Computed values

| Compound | Space group | System | Functional | Remark | Result |
|---|---|---|---|---|---|
| an extra Mo atom in amorphous SiOₓ with x = 1.5 | - | charge 0, mean over cells | r²SCAN | not checked against measurements; the glass is a bond-switching model; an electronic state is unsure | barrier for 10 Å migration out of its deepest site 3.58 eV |
| Hf(NEtMe)4 adsorbed on bare TiN(111), ending in Ti | - | coverage 0.68 per nm², intact | r²SCAN+rVV10 | the slab's magnetism is unchecked; the slab's magnetism is probably much exaggerated; at best metastable, as a reacted form is lower in r2SCAN+rVV10 | shortest interfacial C-Ti bond, adsorbate C to substrate Ti 2.67 angstrom; shortest interfacial N-Ti bond, adsorbate N to substrate Ti 2.26 angstrom; shortest interfacial H-Ti bond, adsorbate H to substrate Ti 2.10 angstrom; maximum change in Hf–N bond length upon adsorption 0.179 angstrom; maximum change in C–H bond length upon adsorption 0.032 angstrom; maximum change in C–N bond length upon adsorption 0.026 angstrom |
| clean Si(111) 2×2, adatom/rest-atom reconstructed | - | C atom (bonded to 2 C and N) of intact adsorbed aniline, coverage 0.65 per nm² | HSE06 ΔSCF on r²SCAN+rVV10 geometries | not checked against measurements; the real surface's full reconstruction is left out | C 1s binding energy shift vs. C bound to N and 2 C in gaseous aniline -1.28 eV |
| bixbyite In2O3 | Ia-3 | Zr on In's site next to a vacancy of In, charge -1, spin 1/2, on the In site with 6 O at a mean 2.18 Å and the In site with 6 O at a mean 2.19 Å, about C1 symmetry, nucleus: In with 6 O at 2.10 to 2.27 Å, 2.22 Å from the atom with the most spin | HSE06 | this charge is never the stable one; the isotropic part lacks core polarization | A(¹¹⁵In) principal value (smallest in magnitude) -68.8 MHz; intermediate-magnitude principal value of the ¹¹⁵In hyperfine tensor -70.5 MHz; largest-magnitude principal value of the ¹¹⁵In hyperfine tensor -77.4 MHz |
| reaction HiPr-amd* → iPr-amd* + H* on Al/Cu-terminated η2-CuAl(001) (axes b < c < a) | - | HiPr-amd: N,N'-diisopropylacetamidine, iPr-amd: N,N'-diisopropylacetamidinate | optB88-vdW//rev-vdW-DF2 | the same calculation in rev-vdW-DF2 missed its lab check; the barrier may be far too high, as the path may not begin at the reactant's lowest pose | activation energy (E_a) relative to the adsorbed reactant state 1.08 eV; TS energy vs. gas-phase reactant -1.12 eV |
| amorphous In-Zn-O with In:Zn = 5:1 | - | In atom (bonded to 5 O; 3.88 Å from the defect) at an O vacancy (charge 0; the missing O was bonded to 3 In; nearest metals In at 1.5 Å, In at 1.9 Å, In at 2.7 Å, In at 2.8 Å and Zn at 2.9 Å) | r²SCAN | not checked against measurements; a learned potential made the glass; with the core hole its sign may differ | initial-state In 1s core-level binding energy shift relative to the In average in the defect-free film 0.01 eV; change in the atom's initial-state In 1s binding energy on introducing the defect 0.31 eV |
| Ru(0001) at a terrace loading of 1.0 Cl/nm² | - | etch step *RuO2 + *Cl → RuO2Cl(g) (the Ru is an adatom, and takes Cl from the terrace), 1.01 nm² cell | rev-vdW-DF2//r²SCAN+rVV10 | not checked against measurements; a structure isn't fully relaxed; its electronic state is in doubt | forward activation energy 1.10 eV |
| H atom transfer from adsorbed C2H5 to the Al-terminated NiAl(100) surface, leaving CH3CH* | - | - | rev-vdW-DF2 | this method missed its lab check | activation energy (E_a) relative to the adsorbed reactant state 1.28 eV |
| wurtzite GaN | P63mc | Al on Ga's site next to Be on Ga's site, charge 0, spin 1/2, about Cs symmetry, nucleus: Ga with 4 N at 1.94 to 1.95 Å, 4.36 Å from the atom with the most spin, mean of 2 alike | PBEsol on HSE06 geometries | the isotropic part lacks core polarization | isotropic hyperfine parameter a(⁶⁹Ga) -7.79 MHz; axial hyperfine coupling constant b of ⁶⁹Ga (with A∥ = a + 2b) 0.93 MHz |
| zinc-blende GaAs | F-43m | W on Ga's site, neutral, 1 unpaired electron, 1e20 defects/cm³ | r²SCAN + T-matrix and Boltzmann transport | this method missed its lab check; leaves out scattering by the defect's spin or reorientation; rough, as the forces aren't linear in the displacement; the force constants are rough; sensitive to a small gap between the defect's levels | phononic thermal conductivity k_ph at 200 K 35.0 W m⁻¹ K⁻¹; phononic thermal conductivity k_ph at 400 K 20.0 W m⁻¹ K⁻¹; phononic thermal conductivity k_ph at 600 K 14.0 W m⁻¹ K⁻¹ |
| amorphous Ga-Zn-O with Ga:Zn = 1:2 | - | O atom (bonded to 1 Ga and 3 Zn at 1.88 to 2.09 Å), defect-free, quenched sample 6 | LAK on r²SCAN geometries | such values missed their lab check; a learned potential made the glass | nuclear quadrupole coupling constant C_Q of ¹⁷O 1.53 MHz |
| interstitial H near the interface of nitrided SiO2 on Si0.75Ge0.25(110) strained to Si | - | 9.5 Å into the Si0.75Ge0.25 from interface 1, bonded to 2 Si at charge +1, bonded to 1 Si at charge -1 | HSE06 | one site in one model | total spin magnetic moment (q = -1) 0.00 μ_B; d(H–Si), shortest bond of the H atom, q = -1 1.635 angstrom; net atomic charge on the H atom from IAO population analysis, charge state -1 -0.23 e |
| two-layer ZrSSe-on-GaSe stack in AbbA CbA order, S-Zr-Se from the bottom within ZrSSe | - | sites lettered from the bottom, anions in capitals, strained to a common lattice | rev-vdW-DF2 | not checked against measurements | VBM relative to the vacuum level above -6.015 eV; CBM energy referenced to the top-surface vacuum level -5.378 eV |
| reaction Si3H8* → SiH3SiHSiH3* + H* on Si-terminated IrSi(011) (axes b < a < c) precovered with 4.4 PF3 per nm² | - | 1.57 nm² cell | harmonic transition-state theory on optB88-vdW//rev-vdW-DF2 | the same calculation in rev-vdW-DF2 missed its lab check on clean surfaces' barriers | log10(k_f/s⁻¹) at 200 °C -3.9; log10(k_f/s⁻¹) at 300 °C -1.5; log10(k_f/s⁻¹) at 400 °C 0.2; log10 γ (reaction probability per gas-phase collision with the surface, no blocking by the layer, 300 °C) -13.5 |
| wurtzite aluminum nitride | - | N(i)-Y(Al) pair, charge +2, spin 1/2, about C1 symmetry, nucleus: Y with 6 N at 2.11 to 3.10 Å, part of the defect, 2.35 Å from the atom with the most spin | DD-PBE0 on HSE06 geometries | the isotropic part lacks core polarization | ⁸⁹Y isotropic hyperfine coupling constant 3.59 MHz; ⁸⁹Y uniaxial hyperfine constant (A∥ − a_iso)/2 -0.61 MHz |
| titanium solute at the Σ5 (210)[001] coincidence-site-lattice symmetric tilt boundary in bcc tungsten | - | one solute atom per 0.90 nm² | r²SCAN | not checked against measurements | free-surface segregation energy, ΔE_seg^FS, relative to substitutional solute in bulk W, with the solute where cleavage leaves it (negative = segregation favored) -0.25 eV |
| amorphous Ga-Zn oxide (Ga:Zn = 2:1) | - | Zn atom (bonded to 4 O at 1.92 to 1.96 Å), defect-free, quenched sample 5 | r²SCAN with semicore states | such values missed their lab check; a learned potential made the glass | C_Q(⁶⁷Zn) -6.4 MHz |
| uncovered (111) face of copper | - | band of the rock of CH2 bonded to C and S (mixed with the rock of CH3 bonded to C; one mode per cell) at the reacting site after the step EtSH → SEt* + H* (EtSH dissociates at a bond to H), 0.9 nm² cell | rev-vdW-DF2 | not checked against measurements; the product may have lower forms | IR intensity per cell with the field normal to the surface 1.2 km/mol |
| amorphous In-Ga oxide (In:Ga = 1:5) | - | O atom (neighbours Ga at 1.88 Å (which has 5 O), Ga at 2.01 Å (5 O), In at 2.23 Å (5 O), In at 2.65 Å (6 O)), defect-free, quenched sample 5, 1 eV broadening, energy scale calibrated to ZnO's measured peak | r²SCAN with half a core hole | such values missed their lab check; a learned potential made the glass | O K-edge XANES onset energy at σ = 0.25 Mb 531.81 eV; E_centroid (O K-edge XAS, 528–548 eV) 538.85 eV; energy of the 1st of 3 peaks in the oxygen K-edge X-ray absorption spectrum 534.4 eV; energy of the 2nd of 3 maxima in the oxygen K-edge X-ray absorption spectrum 538.8 eV; energy of the 3rd of 3 peaks in the O K-edge XAS spectrum 541.1 eV |
| acidic hydrolysis of Si(CH2CH2CF3)(CH3)2-OSiH3 at the Si-O bond by H3O⁺ in water (cluster model of a silylated oxide or low-k film) | - | 3 further explicit waters, etchant at 1 mol/L, associative path | LC-ωPBE-D3(BJ)/SMD//B3LYP-D4 | this method missed its lab check; probably too high, as the hydronium must stay beside the bond | Gibbs free energy of the reactant complex relative to the separated reactants at 25 °C 40.7 kJ/mol; ΔG at 25 °C from the separated reactants to the first transition state (Si–O bond formation with hydrogen transfer) 101.1 kJ/mol; Gibbs free energy change for forming the intermediate adduct from the separated reactants at 25 °C 100.0 kJ/mol; relative Gibbs energy of the post-reaction complex (25 °C, separated reactants as zero) 54.0 kJ/mol |
| amorphous phase of As2Se3 | - | one N2 molecule, at one cell's bottleneck, centred 2.44 Å from the nearest atom of the undisturbed glass, closest contact N to Se 2.86 Å | r²SCAN+rVV10 | a learned potential made the glass; the top is approximate, as no saddle converged | length of the diffusive jump over the energy barrier 2.2 angstrom; maximum net host-atom displacement Δr_max for the jump 0.7 angstrom; energy barrier for that single jump from its higher-energy side at coarser settings 0.03 eV; hopping barrier for that one jump from its deeper minimum, using coarser settings 0.15 eV |
| uncovered (111) face of iridium | - | band of the antisymmetric C-H stretch of CH2 bonded to C and Ir (one mode per cell) at the reacting site before the step Et* + H* → C2H6 (earlier: C2H6 dissociates at a bond to H), 1.0 nm² cell | PBEsol | not checked against measurements | IR intensity per cell with the field normal to the surface 0.0 km/mol |
| (0001) face of beta-Si3N4 carrying 6.0 NH2 sites and 6.0 NH sites per nm² | - | band of the Si-Cl stretch of Cl bonded to Si (one mode per cell) at the reacting site after the step N-H* + SiMe3Cl → N-SiMe2Cl* + CH4, 1.5 nm² cell | HSE06-D3(BJ) | the product may have lower forms | bond length averaged over the stretching bonds 2.101 angstrom |
| interstitial Fe near the interface of SiO2 on Si(001) (model 2) | - | 1.5 Å into the Si from interface 1, bonded to 4 O at charge +2, bonded to 6 Si at charge -2 | HSE06 | one site in one model; one charge is only metastable; includes a wider rearrangement of the stack; its rebonding leaves an atom further out short of a bond; the defect moves or rebonds away from this site; includes rebonding | vertical CTL (-2 → -1) referenced to the Si VBM 1.40 eV; relaxation energy after the vertical transition from charge -2 to -1 0.59 eV; total mass-weighted displacement, -1/-2 16.8 amu^½ Å |
| freestanding polar orthorhombic (Pmn2_1) HfO2 (101) slab with 6 cation layers | - | indexed on a 3.4 × 5.1 × 3.8 Å cell, with 1 H2O taken up on each face per 26 Å² cell, faces named by its polarization as cut | LDA on r²SCAN+rVV10 geometries | not checked against measurements | parent-crystal ΔE vs. bulk monoclinic (P21/c) 101.0 meV per cation |
| a-InGaZnO (In:Ga:Zn = 1:4:1) | - | O atom (neighbours Ga at 1.90 Å (which has 4 O), Ga at 1.93 Å (4 O), Ga at 1.94 Å (5 O)), defect-free, quenched sample 7, 1 eV broadening, energy scale calibrated to ZnO's measured peak | r²SCAN with a full core hole | not checked against measurements; a learned potential made the glass | absolute height of the 1st of 3 peaks in the oxygen K-edge absorption spectrum 1.32 Mb; X-ray absorption cross-section σ at the 2nd of 3 O K-edge peaks 0.99 Mb; maximum cross-section of the 3rd of 3 peaks in the O K-edge absorption spectrum 0.56 Mb |
| interstitial Ni in a-SiOₓ with stoichiometry parameter x = 1.75 | - | charge +1, Fermi level at mid-gap, mean over cells' lowest sites | DD-PBE0 on r²SCAN geometries | not checked against measurements; the glass is a bond-switching model | formation energy with μ_Ni set to the energy of an isolated Ni atom -1.17 eV |
| substitutional chlorine impurity (Cl_O) in amorphous InGaZnO4 prepared by melt quenching at 270 K/ps | - | at an O site originally bonded to Ga at 1.84 Å, Zn at 2.05 Å, In at 2.14 Å, Zn at 2.18 Å, Fermi level at the conduction band minimum, against ½Cl2 and ½O2 | HISS | a learned potential made the glass; not checked against measurements; one site in one model; includes a lasting rearrangement of the glass | energy of formation for charge state +1 2.72 eV |
| clean (110) surface of InP | - | etch step COF2(g) → COF (on 1 P) + F (on 1 In) (COF2 breaking its C-F bond), 1.47 nm² cell | RPBE//r²SCAN+rVV10 | not checked against measurements | ΔE_rxn (separated reactants → product) -0.49 eV |
| polar orthorhombic (Pca21) Hf0.5Zr0.5O2 with Be on 3.12% of the cation sites and compensating vacancies on 1.56% of the O sites | - | clamped to the polar phase's (111) plane at -2% biaxial strain, in its own lowest orientation, one quasi-random Zr16Hf15BeO63 cell | LDA | not checked against measurements | energy above the polar Pca2_1 film 0.0 meV per formula unit |
| zirconium nitride (ZrN) | Fm-3m | suspended 0.45 nm diameter [100]-oriented nanowire, 6 atoms per repeat, as Zr3N3 | RPBE on rescaled r²SCAN geometries | this method missed its lab check on elements' work functions; run without spin, though it may be magnetic | WF 2.54 eV |
| ferroelectric Pca2_1 HfO2(001) film sandwiched between Ti-terminated TiN(111) electrodes under short-circuit conditions | - | 8 cation planes thick, rock-salt TiN strained to fit the film, abrupt single-domain model, polarization counted from cubic fluorite, with 1 O removed for each outermost cation at its top interface, polarized away from the top interface, at the interface that the polarization points toward | r²SCAN+rVV10 | not checked against measurements | d(outermost film cations–first electrode plane) 2.60 angstrom; electrode rumpling (first atomic layer) 0.24 angstrom; Q_Bader/A of the electrode's nearer half 4.00 e/nm²; mean Bader charge q_Bader of the film's outermost O -1.34 e; greatest out-of-plane protrusion of the film's O atoms past its interfacial cation layer 1.39 angstrom |